Simulation summary

At the transition-state theory with Eckart tunneling on ωB97M-V//ωB97X-D3(BJ) level, the gas-phase reaction HfCpCl3 + SiCl(OSiH3)3 → HfCl4 + Si(OSiH3)3(cyclo[CHCHCHCHCH]) (second reactant: a molecular model of a chloride; surface modeled: silica) (remark: not checked against measurements) shows a log10 of the ratio of reaction rate to collision rate at 100 °C in the high-pressure limit of -36.8, a log10 of the ratio of reaction rate to collision rate at 200 °C in the high-pressure limit of -30.9, a log10 of the ratio of reaction rate to collision rate at 300 °C in the high-pressure limit of -27.0 and a log10 of the ratio of reaction rate to collision rate at 400 °C in the high-pressure limit of -24.2.
At the transition-state theory with Eckart tunneling on ωB97M-V//ωB97X-D3(BJ) level, the gas-phase reaction WCl5 + HOSiH2OSiH2OH → W(OSiH2OSiH2OH)Cl4 + HCl (second reactant: a molecular model of a pair of neighbouring silanols; surface modeled: silica) (remark: not checked against measurements; a proton relay through the neighboring OH wasn't searched, and can be far lower; overstated, as the saddle lies below the reactants; strong spin-orbit coupling is left out) shows a log10 of the ratio of reaction rate to collision rate at 100 °C in the high-pressure limit of -4.2, a log10 of the ratio of reaction rate to collision rate at 200 °C in the high-pressure limit of -4.7, a log10 of the ratio of reaction rate to collision rate at 300 °C in the high-pressure limit of -5.0 and a log10 of the ratio of reaction rate to collision rate at 400 °C in the high-pressure limit of -5.2.
At the transition-state theory on optB88-vdW//r2SCAN+rVV10 level, the reaction [C2F3O2]* + Ru(tmm)(CO)3 → [C2F3O2]Ru(tmm)(CO)2* + CO (Ru(tmm)(CO)3 = tricarbonyl(trimethylenemethane)ruthenium) at a full inhibitor layer of CF3COOH (bound by CF3COOH → C2O2F3* + ½ H2; 6.1 per nm²), less one molecule per cell, on clean (111) surface of copper (supercell area 1.48 nm², p_gas = 10 Pa) (remark: not checked against measurements; no saddle was found; the products lie above the transition state; with estimated vibrations) shows a log10 γ (γ = reaction probability per collision) at 250 °C of -19.7.
According to transition-state theory with Eckart tunneling on ωB97M-V//ωB97X-D3(BJ), the homogeneous gas reaction YCl3 + H → YCl2 + HCl (abstraction by H) (remark: not checked against measurements) has a log10 of the ratio of reaction rate to collision rate at 100 °C in the high-pressure limit of -10.6, a log10 of the ratio of reaction rate to collision rate at 200 °C in the high-pressure limit of -8.3, a log10 of the ratio of reaction rate to collision rate at 300 °C in the high-pressure limit of -6.9 and a log10 of the ratio of reaction rate to collision rate at 400 °C in the high-pressure limit of -6.0.
According to transition-state theory on ωB97M-V//r2SCAN+rVV10, the reaction O-H* + BCl3 → O-BCl2* + HCl on a-Si2N2O with NH2, OH and NH surface densities of 1.7, 3.4 and 3.4 nm⁻² (supercell area 1.18 nm², p_gas = 10 Pa) (remark: r2SCAN+rVV10 missed its lab check on sticking probabilities; a lower path may exist; a proton moves first, over the path's highest saddle; its edge-sharing tetrahedra may be unusually reactive; one patch of a glass that a learned potential made; the slab has a lower form) has a log10 γ (γ = reaction probability per collision) at 250 °C of 0.0.
At the transition-state theory on rev-vdW-DF2//r2SCAN+rVV10 level, the reaction [C2H3O2]* + WCl5 → Cl* + [C2H3O2]WCl4* at a full inhibitor layer of acetic acid (bound by AcOH → C2H3O2* + ½ H2; 7.4 per nm²), less one molecule per cell, on clean (110) surface of tungsten (supercell area 1.48 nm², p_gas = 10 Pa) (remark: not checked against measurements; a structure isn't fully relaxed; an upper limit; each molecule is taken to wait as the bound ion; from a constrained structure, not a true saddle; the true top may be higher; with estimated vibrations) shows a log10 γ (γ = reaction probability per collision) at 400 °C of -13.7.
According to transition-state theory on ωB97M-V//r2SCAN+rVV10, the reaction [C5H7O2]* + Mo(NtBu)2(NMe2)2 → NMe2* + [C5H7O2]Mo(NtBu)2(NMe2) (Mo(NtBu)2(NMe2)2 = bis(tert-butylimido)bis(dimethylamido)molybdenum) at a full inhibitor layer of acetylacetone (enol) (bound by Hacac + NH2* → C5H7O2* + NH3; 3.4 per nm²) on non-crystalline Si3N4 with 4.3 surface NH2 and 4.3 surface NH per square nanometer (supercell area 1.16 nm², p_gas = 10 Pa) (remark: not checked against measurements; from a constrained structure, not a true saddle; its edge-sharing tetrahedra may be unusually reactive; one patch of a glass that a learned potential made; the slab has a lower form; with estimated vibrations) has a log10 γ (γ = reaction probability per collision) at 250 °C of -53.3.
According to transition-state theory on rev-vdW-DF2//r2SCAN+rVV10, the reaction SiH3(NiPr2) → SiH2(NiPr2)* + H* (SiH3(NiPr2) = (diisopropylamino)silane) on clean (0001) surface of ruthenium (supercell area 1.01 nm², p_gas = 10 Pa) (remark: this method missed its lab check on sticking probabilities; a lower, reacted state exists; an upper limit; no saddle was found) has a log10 γ (γ = reaction probability per collision) at 250 °C of 0.0.
According to transition-state theory with Eckart tunneling on ωB97M-V//ωB97X-D3(BJ), the protolytic elimination of HCl from TaCl5 + N2H4 to form Ta(NH2NH)Cl4 in the gas phase (remark: this method missed its lab check on rates; overstated, as the saddle lies below the reactants) has a log10 of the ratio of reaction rate to collision rate at 100 °C in the high-pressure limit of -5.5, a log10 of the ratio of reaction rate to collision rate at 200 °C in the high-pressure limit of -5.6, a log10 of the ratio of reaction rate to collision rate at 300 °C in the high-pressure limit of -5.7 and a log10 of the ratio of reaction rate to collision rate at 400 °C in the high-pressure limit of -5.7.
According to transition-state theory with Eckart tunneling on ωB97M-V//ωB97X-D3(BJ), the ligand-exchange pathway from BBr3 + SiH3N(CH3)2 to BBr2N(CH3)2 + SiH3Br in the gas phase (remark: not checked against measurements; overstated, as the saddle lies below the reactants) has a log10 of the ratio of reaction rate to collision rate at 100 °C in the high-pressure limit of -1.9, a log10 of the ratio of reaction rate to collision rate at 200 °C in the high-pressure limit of -2.9, a log10 of the ratio of reaction rate to collision rate at 300 °C in the high-pressure limit of -3.5 and a log10 of the ratio of reaction rate to collision rate at 400 °C in the high-pressure limit of -4.0.
According to transition-state theory with Eckart tunneling on ωB97M-V//ωB97X-D3(BJ), the gas-phase reaction Si(CH3)2(N(CH3)2)2 + Si(OH)2(OSiH3)2 → Si(CH3)2(N(CH3)2)(OSi(OH)(OSiH3)2) + HN(CH3)2 (second reactant: a molecular model of a geminal silanol; surface modeled: silica) (remark: not checked against measurements; part of the path wasn't followed, so the barrier may be higher) has a log10 of the ratio of reaction rate to collision rate at 100 °C in the high-pressure limit of -11.8, a log10 of the ratio of reaction rate to collision rate at 200 °C in the high-pressure limit of -11.1, a log10 of the ratio of reaction rate to collision rate at 300 °C in the high-pressure limit of -10.7 and a log10 of the ratio of reaction rate to collision rate at 400 °C in the high-pressure limit of -10.3.
At the transition-state theory with Eckart tunneling on ωB97M-V//ωB97X-D3(BJ) level, the gas-phase addition pathway from MoO2I2 + Si2H6 to MoO(SiH3O)(SiH3)I2 (remark: not checked against measurements; may be far slower at low pressure) shows a log10 of the ratio of reaction rate to collision rate at 100 °C in the high-pressure limit of -23.4, a log10 of the ratio of reaction rate to collision rate at 200 °C in the high-pressure limit of -19.6, a log10 of the ratio of reaction rate to collision rate at 300 °C in the high-pressure limit of -17.2 and a log10 of the ratio of reaction rate to collision rate at 400 °C in the high-pressure limit of -15.4.
At the transition-state theory on r2SCAN+rVV10 level, the reaction MoCl5 → MoCl4* + Cl* on clean NiSi(010) (Pnma setting, b the shortest axis) (supercell area 1.13 nm², p_gas = 10 Pa) (remark: this method missed its lab check on sticking probabilities; an upper limit; no saddle was found; the slab has a lower form) shows a log10 γ (γ = reaction probability per collision) at 250 °C of 0.0.
According to transition-state theory with Eckart tunneling on ωB97M-V//ωB97X-D3(BJ), gas-phase abstraction from TaCl5 by CH3 to form TaCl4 and CH3Cl (remark: not checked against measurements; strong spin-orbit coupling is left out) has a log10 of the ratio of reaction rate to collision rate at 100 °C in the high-pressure limit of -9.7, a log10 of the ratio of reaction rate to collision rate at 200 °C in the high-pressure limit of -8.4, a log10 of the ratio of reaction rate to collision rate at 300 °C in the high-pressure limit of -7.5 and a log10 of the ratio of reaction rate to collision rate at 400 °C in the high-pressure limit of -6.9.
At the transition-state theory with Eckart tunneling on ωB97M-V//ωB97X-D3(BJ) level, the gas-phase ligand exchange SiH2Cl2 + AlI3 → SiH2ClI + AlClI2 (remark: not checked against measurements) shows a log10 of the ratio of reaction rate to collision rate at 100 °C in the high-pressure limit of -11.7, a log10 of the ratio of reaction rate to collision rate at 200 °C in the high-pressure limit of -10.4, a log10 of the ratio of reaction rate to collision rate at 300 °C in the high-pressure limit of -9.6 and a log10 of the ratio of reaction rate to collision rate at 400 °C in the high-pressure limit of -9.0.
According to transition-state theory on optB88-vdW//r2SCAN+rVV10, the reaction MoOF4 → MoOF3* + F* on clean (110) surface of molybdenum (supercell area 1.12 nm², p_gas = 10 Pa) (remark: r2SCAN+rVV10 missed its lab check on sticking probabilities; an upper limit; no saddle was found) has a log10 γ (γ = reaction probability per collision) at 250 °C of 0.0.
According to transition-state theory on optB88-vdW//r2SCAN+rVV10, the reaction MoCp2H2 → MoH2(C5H5)* + C5H5* (MoCp2H2 = bis(cyclopentadienyl)dihydridomolybdenum) at a full inhibitor layer of aniline (bound by aniline → C6H6N* + ½ H2; 4.5 per nm²) on pristine TiN(100) (supercell area 1.78 nm², p_gas = 10 Pa) (remark: not checked against measurements; from a constrained structure, not a true saddle; the inhibitors move aside, over an unknown barrier; with estimated vibrations) has a log10 γ (γ = reaction probability per collision) at 250 °C of -41.6.
According to transition-state theory with Eckart tunneling on ωB97M-V//ωB97X-D3(BJ), the gas-phase oxidative addition Ru(C2H5)Cp(CO) + H2O → RuH(C2H5)Cp(OH)(CO) (remark: this method missed its lab check on rates; may be far slower at low pressure) has a log10 of the ratio of reaction rate to collision rate at 100 °C in the high-pressure limit of -19.3, a log10 of the ratio of reaction rate to collision rate at 200 °C in the high-pressure limit of -16.2, a log10 of the ratio of reaction rate to collision rate at 300 °C in the high-pressure limit of -14.1 and a log10 of the ratio of reaction rate to collision rate at 400 °C in the high-pressure limit of -12.6.
At the transition-state theory on optB88-vdW//r2SCAN+rVV10 level, the reaction O-H* + HfCp(NMe2)3 → O-Hf(C5H5)(NMe2)2* + HNMe2 (HfCp(NMe2)3 = (cyclopentadienyl)tris(dimethylamido)hafnium) at a full inhibitor layer of trimethoxy(propyl)silane (bound by Si(nPr)(OMe)3 + H* → SiC5H13O2* + CH4O; 2.8 per nm²) on amorphous SiO2 with 4.1 OH/nm² (supercell area 1.45 nm², p_gas = 10 Pa) (remark: not checked against measurements; a higher saddle may lie on the way; no saddle was found; one patch of a glass that a learned potential made; the products lie above the transition state; the slab has a lower form; with estimated vibrations) shows a log10 γ (γ = reaction probability per collision) at 250 °C of -30.4.
At the transition-state theory with Eckart tunneling on ωB97M-V//ωB97X-D3(BJ) level, the gas-phase abstraction Pt(MeCp)(CH3)3 + NH2 → Pt(MeCp)(CH2)(CH3)2 + NH3 (remark: not checked against measurements) shows a log10 of the ratio of reaction rate to collision rate at 100 °C in the high-pressure limit of -7.3, a log10 of the ratio of reaction rate to collision rate at 200 °C in the high-pressure limit of -6.9, a log10 of the ratio of reaction rate to collision rate at 300 °C in the high-pressure limit of -6.5 and a log10 of the ratio of reaction rate to collision rate at 400 °C in the high-pressure limit of -6.2.
At the transition-state theory with Eckart tunneling on ωB97M-V//ωB97X-D3(BJ) level, the gas-phase reaction MoCl5 + cyclo[NHSiH2NHSiH2] → Mo(NHSiH2NHSiH2Cl)Cl4 (second reactant: a molecular model of a silazane ring of two Si; surface modeled: silicon nitride) (remark: not checked against measurements; a structure keeps a stray imaginary mode; overstated, as the saddle lies below the reactants) shows a log10 of the ratio of reaction rate to collision rate at 100 °C in the high-pressure limit of -0.2, a log10 of the ratio of reaction rate to collision rate at 200 °C in the high-pressure limit of -1.2, a log10 of the ratio of reaction rate to collision rate at 300 °C in the high-pressure limit of -2.1 and a log10 of the ratio of reaction rate to collision rate at 400 °C in the high-pressure limit of -2.7.
According to transition-state theory with Eckart tunneling on ωB97M-V//ωB97X-D3(BJ), the ligand-exchange pathway from SiF4 + AlH3 to SiHF3 + AlH2F in the gas phase (remark: not checked against measurements; overstated, as the saddle lies below the reactants) has a log10 of the ratio of reaction rate to collision rate at 100 °C in the high-pressure limit of -3.2, a log10 of the ratio of reaction rate to collision rate at 200 °C in the high-pressure limit of -3.3, a log10 of the ratio of reaction rate to collision rate at 300 °C in the high-pressure limit of -3.3 and a log10 of the ratio of reaction rate to collision rate at 400 °C in the high-pressure limit of -3.4.
At the transition-state theory on HSE06-D3(BJ)//r2SCAN+rVV10 level, the reaction OH* + aniline → NHPh* + H2O on hydroxylated (-111) surface of monoclinic ZrO2, with 4.5 bridging OH groups per nm² (supercell area 1.33 nm², p_gas = 10 Pa) (remark: r2SCAN+rVV10 missed its lab check on sticking probabilities) shows a log10 γ (γ = reaction probability per collision) at 250 °C of -0.1.
According to transition-state theory on rev-vdW-DF2//r2SCAN+rVV10, the reaction Mo(C6H6)2 → Mo(C6H6)* + C6H6 at a full inhibitor layer of (dimethylamino)trimethylsilane (bound by SiMe3(NMe2) + H* → SiC3H9* + C2H7N; 2.7 per nm²), less one molecule per cell, on amorphous Al2O3 with 7.2 OH/nm² (supercell area 1.11 nm², p_gas = 10 Pa) (remark: not checked against measurements; a structure isn't fully relaxed; from a constrained structure, not a true saddle; one patch of a glass that a learned potential made; the slab has a lower form; the true top may be higher; with estimated vibrations) has a log10 γ (γ = reaction probability per collision) at 250 °C of -14.8.